Computed values

## CaAl4 (I4/mmm), (112) surface, ending in Al over CaAl2
DFT-r2SCAN results
outward displacement of the outermost Al atoms relative to the slab centre: -0.06 angstrom

## (110)-oriented CsNbN2 surface (Fd-3m, no. 227), terminated by a half-occupied layer of N over CsNbN
DFT-r2SCAN results
outward displacement of the outermost N atoms relative to the slab centre: -0.32 angstrom

## (110)-oriented rock-salt lanthanum antimonide surface, terminated by a half-occupied layer of LaSb over LaSb
r2SCAN+rVV10 results
outward displacement of the outermost La atoms relative to the slab centre: -0.23 angstrom
outward displacement of the outermost Sb atoms relative to the slab centre: -0.05 angstrom

## marcasite LiO2 (Pnnm), (010) surface, ending in O over Li
DFT-r2SCAN results
outward displacement of the outermost O atoms relative to the slab centre: 0.02 angstrom

## (10-10)-oriented La5Sb3 surface (P63/mcm, no. 193), terminated by Sb over La
r2SCAN+rVV10 results
outward displacement of the outermost Sb atoms relative to the slab centre: -0.01 angstrom

## RbAgUS3 (Cmcm), (010) surface, ending in Rb over 2 S
r2SCAN+rVV10 results
outward displacement of the outermost Rb atoms relative to the slab centre: -0.33 angstrom

## (10-1)-oriented YAgSn2S4 surface (P2/m, no. 10), terminated by a half-occupied layer of AgSn over S
DFT-r2SCAN results
outward displacement of the outermost Ag atoms relative to the slab centre: -0.14 angstrom
outward displacement of the outermost Sn atoms relative to the slab centre: -0.14 angstrom

## (10-10)-oriented hexagonal zirconium monoxide surface, terminated by O over Zr
DFT-r2SCAN results
outward displacement of the outermost O atoms relative to the slab centre: 0.07 angstrom

## BaGa2H2 (P-3m1), (01-11) surface, ending in H over Ga
DFT-r2SCAN results
outward displacement of the outermost H atoms relative to the slab centre: 0.07 angstrom

## (0001)-oriented BaCa2P2 surface (P-3m1, no. 164), terminated by Ca over P
r2SCAN+rVV10 results
outward displacement of the outermost Ca atoms relative to the slab centre: 0.01 angstrom

## Sc4Ir2Cu (R-3m), (10-11) surface, ending in Sc over Ir, Sc and Cu
DFT-r2SCAN results
outward displacement of the outermost Sc atoms relative to the slab centre: -0.06 angstrom

## (001)-oriented tetragonal Nb3Si surface, terminated by Nb over Nb and NbSi
DFT-r2SCAN results
outward displacement of the outermost Nb atoms relative to the slab centre: -0.09 angstrom

## K2MoO4 (potassium molybdate) (C2/m, no. 12), (100) facet, terminated by K over O, 2 O, K and MoO
DFT-r2SCAN results
outward displacement of the outermost K atoms relative to the slab centre: -0.19 angstrom

## CdSn2As2 (R-3m), (01-12) surface, ending in Sn over As
r2SCAN+rVV10 results
outward displacement of the outermost Sn atoms relative to the slab centre: -0.17 angstrom

## HoSe2 (P4/nmm), (001) surface, ending in Se over Ho
DFT-r2SCAN results
outward displacement of the outermost Se atoms relative to the slab centre: 0.09 angstrom

## YTa2N4 (Cmcm), (100) surface, ending in YTa2N4 over YTa2N4
DFT-r2SCAN results
outward displacement of the outermost Y atoms relative to the slab centre: 0.03 angstrom
outward displacement of the outermost Ta atoms relative to the slab centre: -0.22 angstrom

## (100)-oriented Pt2ZrIn surface (Fm-3m, no. 225), terminated by a half-occupied layer of Pt over ZrIn
DFT-r2SCAN results
outward displacement of the outermost Pt atoms relative to the slab centre: -0.23 angstrom

## (201)-oriented In2GeSe4 surface (C2/m, no. 12), terminated by Se over Se and In
r2SCAN+rVV10 results
outward displacement of the outermost Se atoms relative to the slab centre: 0.00 angstrom

## CoSn3 (Cmce), (100) surface, ending in 2 Sn over Co
DFT-r2SCAN results
outward displacement of the outermost Sn atoms relative to the slab centre: 0.17 angstrom

## (010)-oriented AgB3O5 surface (Pna21, no. 33), terminated by BO over O
DFT-r2SCAN results
outward displacement of the outermost B atoms relative to the slab centre: 0.01 angstrom
outward displacement of the outermost O atoms relative to the slab centre: 0.07 angstrom

## TbCu4In (F-43m), (100) surface, ending in half a plane of Tb over 2 Cu
DFT-r2SCAN results
outward displacement of the outermost Tb atoms relative to the slab centre: -0.23 angstrom

## (110)-oriented κ-Co3AlC surface, terminated by a half-occupied layer of Co over CoAlC
DFT-r2SCAN results
outward displacement of the outermost Co atoms relative to the slab centre: -0.17 angstrom

## (100)-oriented AgIn2AsS2 surface (I-4m2, no. 119), terminated by AgIn2AsS2 over AgIn2AsS2
r2SCAN+rVV10 results
outward displacement of the outermost Ag atoms relative to the slab centre: -0.72 angstrom
outward displacement of the outermost As atoms relative to the slab centre: 0.39 angstrom

## (130)-oriented KNd2CuS4 surface (Cmcm, no. 63), terminated by a half-occupied layer of Cu over K
DFT-r2SCAN results
outward displacement of the outermost Cu atoms relative to the slab centre: -0.61 angstrom